When gaseous HfCl3(NHtBu) (name: (tert-butylamido)trichlorohafnium) is calculated with ωB97M-V without VV10//ωB97X-D3(BJ) (remark: not checked against measurements), the α_iso (static, electronic) is 20.6 Å3. We ran G0W0 from r²SCAN + r²SCAN relaxation energies on antimony incorporated on the zinc sublattice in rhombohedral zinc indium gallium oxide ZnInGaO₄ [#160] (remark: an unsure finite-size correction; a charge may not be stable; the host's gap may be too narrow; not converged with the cell's size; not checked against measurements) and found that its transition level ε(3+/2+) measured from the VBM is 2.65 eV. We ran DD-r²SCAN on hydrogen in an interstitial position adjacent to hydrogen in an interstitial position in baddeleyite-type HfO₂ (net spin 1 μB at charge -1 and 0 μB at charge -2, in a metastable form at charge -2) (remark: one charge is never the lowest (negative U); the pair isn't bound at some charges) and found that its ΔQ in the one-dimensional configuration coordinate diagram (-1/-2) is 4.70 amu^½ Å and its maximum ionic displacement between the -1 and -2 charge states is 0.93 Å. When the reaction Ru(CH2CHCH)* → Ru* + CH2CHCH* on Ru(0001) is calculated with r²SCAN+rVV10//rev-vdW-DF2 (remark: this method puts whole depositions too far uphill), the ΔE of reaction with adsorbates at infinite separation is -0.19 eV. We ran HSE06 ΔSCF on r²SCAN+rVV10 geometries on an N atom (in C6H16N, which has no bond to the surface; bonded to H and 3 C; donating an H bond to O) of reacted NEt3 (turned into C6H16N (with H from the slab, with no bond to the surface)) on non-crystalline SiO₂ carrying 4.1 OH per nm² of surface (coverage 0.69 per nm²) (remark: its lab check passed, but had no case like this; one small patch, and a learned potential made the glass; the surface is metastable, as it has a lower form; other products may be lower) and found that its N 1s binding energy (referenced to the vacuum level of the adsorbate-free surface, calibrated to one measured line) is 407.07 eV. When an O dangling bond (backed by one Si) near the interface of SiO2 on the polar faces of 4H-SiC (3.3 Å into the amorphous SiO2 from interface 1, the Si face, (0001), of 4H-SiC against SiO2, Fermi level at the VBM of 4H-SiC, against H2 molecules) is calculated with r2SCAN meta-GGA (remark: one site in one model; not checked against measurements), the formation energy in charge state 0, referenced to the H-passivated site is 3.19 eV and the formation energy in charge state -1, referenced to the H-passivated site is 3.78 eV. When the band of the antisymmetric stretch of H bonded to Ge and Si (one mode per cell) at the reacting site after the step SiH3* → SiH* + H2(g) (at two bonded surface atoms (Ge-SiH3 and Ge-H)) on Ge(110) covered with hydrogen except at the reacting site (1.4 nm² cell) is calculated with DFT (PBEsol) (remark: the product may have lower forms), the ω_harm is 1301 cm⁻¹. We ran r2SCAN meta-GGA on N on O's site in amorphous In-Ga oxide (In:Ga = 3:1) (at an O site originally bonded to Ga at 1.95 Å, In at 2.14 Å, In at 2.26 Å, In at 2.45 Å) (remark: a learned potential made the glass; not checked against measurements, and a related check on crystals missed; one site in one model) and found that its energy of the oxygen vacancy filling reaction with half a molecule of N₂ (defect charge 0 unfilled and -1 filled, Fermi level at the conduction band minimum, negative if favoured) is 0.80 eV and its energy of the oxygen vacancy filling reaction with half a molecule of N₂ (defect charge +2 unfilled and -1 filled, Fermi level at the conduction band minimum, negative if favoured) is 1.49 eV. When gaseous TeI4⁺ (doublet, rearranged, cation of: tellurium tetraiodide) is calculated with ωB97X-D3(BJ), the zero-point vibrational energy is 0.062 eV, the lowest harmonic frequency is 11 cm⁻¹ and the highest harmonic frequency ω_max is 251 cm⁻¹. When amorphous indium zinc oxide (In:Zn = 5:1 in atomic ratio) with interstitial oxygen (at a site where it rests at charge 0 as a peroxide ion, with O bonded to In at 2.13 Å, In at 2.21 Å, and O bonded to In at 2.14 Å, In at 2.33 Å, In at 2.63 Å) is calculated with HSE06 hybrid DFT (remark: a learned potential made the glass; not checked against measurements, and a related check on crystals missed; one site in one model), the transition level ε(0/2-) measured from the VBM is 1.38 eV. We ran r²SCAN+rVV10 on rescaled r²SCAN geometries on the B–vacancy complex in cubic Al [#225] (remark: not checked against measurements) and found that its common logarithm of the vacancy content per matrix atom that puts half of the B in B–vacancy complexes at 100 °C is -3.7, its common logarithm of the vacancy content per matrix atom that puts half of the B in B–vacancy complexes at 400 °C is -2.5 and its common logarithm of the vacancy content per matrix atom that puts half of the B in B–vacancy complexes at 800 °C is -2.0. We ran r²SCAN+rVV10//rev-vdW-DF2 on cyclo[C(CH₂)CHCHCHCH] adsorbed on the Ni-terminated (100) surface of δ-Ni₂Si (lattice axes b < a < c) (remark: the same calculation in rev-vdW-DF2 missed its lab check) and found that its energy of adsorption (negative = exothermic) is -3.04 eV and its ΔE_f [CH₄(g)/H₂(g) reference] is 5.80 eV. When the etch step (*Ge)2(*SiH)SiH + H2O2(g) → (*Ge)(*SiH)SiH(OH) + *Ge(OH) (H2O2 breaking the Si-Ge back bond; Ge in place of two of the site's Si neighbours) on Si(100)-(2×1) surface with every surface dimer terminated by one H per atom (1.18 nm² cell) is calculated with HSE06-D3(BJ)//r²SCAN+rVV10 (remark: not checked against measurements), the pre-reaction adsorption energy, negative for a bound state is -0.26 eV, the reaction energy relative to the separated reactants is -3.29 eV and the reaction energy ΔE = E(product) − E(separated reactants), most favorable site found is -3.54 eV. When a freestanding (100)-oriented antipolar Pbca Hf₀.₅Zr₀.₅O₂ thin film with a thickness of 3 cation layers (indexed on a 10.0 × 5.2 × 5.1 Å cell, Hf and Zr in alternate planes, bare) is calculated with HSE06 on r²SCAN+rVV10 geometries (remark: not checked against measurements), the parent bulk phase energy with the monoclinic (P21/c) bulk set to zero is 55.4 meV per cation. When lanthanum incorporated on the gallium sublattice in gallium arsenide GaAs is calculated with r2SCAN meta-GGA (remark: this charge state isn't settled), the r_min(La–As), charge state q = +2 is 2.84 Å, the displacement of La from the lattice site in charge state +2 is 1.17 Å, the r_min(La–As), charge state q = +1 is 2.80 Å, the displacement of La from the lattice site in charge state +1 is 1.02 Å, the r_min(La–As), charge state q = 0 is 2.75 Å and the displacement of La from the lattice site in charge state 0 is 1.06 Å. We ran r²SCAN+rVV10 on (Lu, Ta) co-doped anatase TiO₂ (1 Lu_Ti + 1 Ta_Ti in 8 f.u.) (lowest arrangement found, stress-free, space group P2) (remark: not checked against measurements; its symmetry isn't settled; 4f levels left out) and found that its theoretical E_gap is 2.50 eV.